crystal  space group  functional  surface energy σ [J/m²]
(0 0 1)-oriented FeAl7Nb8O32 surface  Pm  r2SCAN  0.9